First-principles data

Formula; Symmetry; Case; Theory; Mean nearest-neighbor separation [Å]; Shortest Ga–neighbor distance in the first coordination shell [Å]; Maximum first-shell Ga–neighbour separation r_max [Å]
trigonal Ga2Al2N3As; #156; shear strain of +3.6% between the [0001] and [1-100] directions; GGA-PBE; 1.992; 1.985; 2.031